Simulation summary

- bare β-Si3N4(10-10), N atom (in C6H17HfN3; bonded to 2 C and Hf, and to Si of the surface) of reacted Hf(NMe2)4 (split into C6H17HfN3 (on N and Si), H (on N) and C2H6N (on Si)), coverage 0.76 per nm²: PBEsol ΔSCF on r2SCAN+rVV10 geometries (remark: not checked against measurements; other products may be lower) N 1s binding energy shift relative to N bonded to 2 C and one Hf in gas-phase TDMAH 2.73 eV
- Si4O5N2 on Si(001), N atom (bonded to 3 Si at 1.70 to 1.72 Å; 4.7 Å from the defect's centre; 3.7 Å into the amorphous Si4O5N2 from the other interface) at interstitial H (charge -1; 4.2 Å into the amorphous Si4O5N2 from the interface) in a stack: r2SCAN ΔSCF on HSE06 geometries (remark: atoms' shifts narrowly missed their lab check; one small model of the interface) N 1s binding energy shift relative to the average inside the defect-free amorphous Si4O5N2 -0.32 eV
- wurtzite AlN, Ga_Al–Ge_Al, charge -1, atom: N with 2 Al at 1.85 to 1.87 Å, 1 Ga at 1.94 Å and 1 Ge at 2.01 Å, 1.9 Å from the defect: HSE06 ΔSCF on r2SCAN geometries (remark: such values missed their lab check) N 1s core-level shift relative to the perfect crystal -0.60 eV
- adsorbate-free Pt(111), N atom (in C2H6N; bonded to 2 C, and to 2 Pt of the surface) of the adsorbed product of the step Hf(NMe2)4 → Hf(NMe2)3* + NMe2*, coverage 0.94 per nm²: r2SCAN ΔSCF on r2SCAN+rVV10 geometries (remark: not checked against measurements; the program warned about the relaxation's electronic state; the product may have lower forms) vacuum-referenced N 1s binding-energy shift (work function of the adsorbate-free surface added) vs. N bonded to 2 C and Hf in gas-phase tetrakis(dimethylamino)hafnium 1.39 eV, initial-state N 1s CLS (ref.: N bonded to 2 C and Hf in gas-phase TDMAHf, work function Φ of the adsorbate-free surface added) 4.62 eV, final-state (screening) part of the N 1s shift (relative to N bonded to 2 C and Hf in gaseous Hf(NMe2)4, after adding the adsorbate-free surface's work function) -3.23 eV
- clean monoclinic HfO2(001) surface, N atom (in C3H10NSi; bonded to H and Si, and to 2 Hf of the surface) of reacted SiMe3(NHSiMe3) (split into C3H10NSi (on Hf) and C3H9Si (on O)), coverage 0.95 per nm²: r2SCAN ΔSCF on r2SCAN+rVV10 geometries (remark: not checked against measurements; the surface is metastable, as it has a lower form; other products may be lower) shift in N 1s binding energy relative to N bonded to H and 2 Si in SiMe3(NHSiMe3) gas -0.38 eV, initial-state part of the N 1s shift (relative to N bonded to H and 2 Si in gaseous SiMe3(NHSiMe3)) 1.22 eV, final-state (screening) part of the N 1s shift (relative to N bonded to H and 2 Si in gaseous SiMe3(NHSiMe3)) -1.60 eV
- α-GaN, point defect Ni_i, charge 0, atom: N with 4 Ga at 1.87 to 1.96 Å, 3.5 Å from the defect: PBEsol ΔSCF on r2SCAN geometries (remark: such values missed their lab check) N 1s core-level shift relative to the perfect crystal 0.16 eV
- SiO2/GaN (polar faces), N atom (bonded to 4 Ga at 1.86 to 1.99 Å; 3.1 Å from the defect's centre; 1.4 Å into the GaN from the interface at the Ga face (0001) of GaN) at an N vacancy (charge +3; 3.9 Å into the GaN from the interface at the Ga face (0001) of GaN) in a stack: r2SCAN ΔSCF on HSE06 geometries (remark: atoms' shifts narrowly missed their lab check; one small model of the interface; an unsure alignment) N 1s XPS chemical shift relative to the average binding energy inside defect-free GaN 1.33 eV
- bare Si(100) slab with p(2×2) dimer buckling, N atom (in C6H18N3Ti; bonded to 2 C and Ti; one of 2 alike) of the adsorbed product of the step Ti(NMe2)4 → Ti(NMe2)3* + NMe2*, coverage 0.85 per nm²: PBEsol ΔSCF on r2SCAN+rVV10 geometries (remark: not checked against measurements; the product may have lower forms) N 1s core-level shift with respect to N bound to 2 C and Ti in gaseous Ti(NMe2)4 0.60 eV
- adsorbate-free Ta(110), N atom (in C6H18HfN3; bonded to 2 C and Hf, and to Ta of the surface; one of 2 alike) of the adsorbed product of the step Hf(NMe2)4 → Hf(NMe2)3* + NMe2*, coverage 0.81 per nm²: r2SCAN ΔSCF on r2SCAN+rVV10 geometries (remark: not checked against measurements; the product may have lower forms) vacuum-referenced N 1s binding-energy shift (work function of the adsorbate-free surface added) vs. N bonded to 2 C and Hf in gas-phase tetrakis(dimethylamino)hafnium 0.62 eV, initial-state N 1s CLS (ref.: N bonded to 2 C and Hf in gas-phase TDMAHf, work function Φ of the adsorbate-free surface added) 2.71 eV, final-state (screening) part of the N 1s shift (relative to N bonded to 2 C and Hf in gaseous Hf(NMe2)4, after adding the adsorbate-free surface's work function) -2.09 eV
- pristine RuAl(110), N atom (bonded to 2 C and Hf, and to Ru of the surface; one of 2 alike) of intact adsorbed HfCp(NMe2)3, coverage 1.00 per nm²: RPBE ΔSCF on r2SCAN+rVV10 geometries (remark: not checked against measurements; partly dissociated, with a bond stretched by over 18%; at best metastable, as a reacted form is lower) core-level N 1s binding-energy shift (relative to N bonded to 2 C and Hf in gaseous HfCp(NMe2)3, a mean over 3 such atoms, after adding the adsorbate-free surface's work function) 0.33 eV
- adsorbate-free Ir(111), N atom (in C2H6N; bonded to 2 C, and to 2 Ir of the surface) of the adsorbed product of the step Ti(NMe2)4 → Ti(NMe2)3* + NMe2*, coverage 0.98 per nm²: RPBE ΔSCF on r2SCAN+rVV10 geometries (remark: not checked against measurements; the product may have lower forms) N 1s BE shift vs. N bonded to 2 C and Ti in Ti(NMe2)4(g) (adsorbate-free surface WF added) 1.31 eV
- epitaxial Al0.25Ga0.75N constrained to the in-plane lattice of its GaN(0001) substrate, N atom (bonded to 4 Ga at 1.86 to 2.01 Å; 3.2 Å from the defect's centre; 6.1 Å into the GaN from the interface at the N face (000-1) of GaN) at an N vacancy (charge +3; 6.2 Å into the GaN from the interface at the N face (000-1) of GaN) in a stack: HSE06 ΔSCF (remark: atoms' shifts narrowly missed their lab check; one small model of the interface; the alloy is an ordered stand-in) N 1s BE shift vs. the same atom without the defect 1.29 eV